In2 O3 [No. 12], (110) surface plane, thickness t = 12.7 Å by PET-OMat-S (machine-learned potential) => surface energy σ 1.12 J/m²
Au2 Ti1 [No. 139], (100) surface plane, thickness t = 8.5 Å by DFT-PBEsol => average nearest-neighbor distance ⟨dNN⟩ 2.703 Å, film thickness (nucleus to nucleus) 6.729 Å, minimum atomic pair distance r_min 2.690 Å